DFT results

DFT (PBEsol) gives a Sn_Ga center (next to 8 Ga, 2 Mg and 2 Zn) in ordered Mg0.5Zn0.5Ga3 (No. 123) (1 in 24) an electronic DOS in a window of about ±0.4 eV centered on the Fermi energy of 0.350 states/eV per atom.